First-principles data

Compound	Symmetry	Theory	Remark	Energy relative to the composition-weighted average of HfZr2N3 and MoZr2N3 in their P21/m forms [meV atom⁻¹]
HfMoZr4N6	#6	rMS-RPBEl	doubtful: the cell and its end members may not have kept one structure	1.659